First-principles data

C54 TiSi$_{2}$ with As substituted on Si sites at the (101) twin boundary, A = 0.80 nm² per solute, unit cell set with c > b > a / r2SCAN meta-GGA (remark: not checked against measurements) / solute binding energy at the most stable site relative to a substitutional site in bulk TiSi$_{2}$, negative if bound: 0.19 eV